Calculations on an O atom (bonded to 2 In and 1 Ga at 1.82 to 2.16 Å) in amorphous 5:1:6 indium-gallium-zinc oxide (defect-free, quenched sample 7) with LAK on r²SCAN geometries (remark: such values missed their lab check; a learned potential made the glass) yield a quadrupole coupling C_Q of ¹⁷O of 5.21 MHz.